Computed values

[HSE06] NiRhF6 (10-10) [R-3, #148], 5.7 Å slab: maximum local spin moment = 1.794 μ_B